First-principles data

With PBEsol, we obtain for TaIrNi2 (P4/mmm) (on the lattice of TaCoNi2) a total magnetic moment per atom of 0.00 μ_B/atom.

With r²SCAN, we obtain for Zr2RuPt3Si4 (P-4m2) (at 15 GPa) a cell parameter a of 3.829 Å, a lattice parameter c of 10.23 Å, a density of 10.87 g/cc and a mean nearest-neighbor separation of 2.443 Å.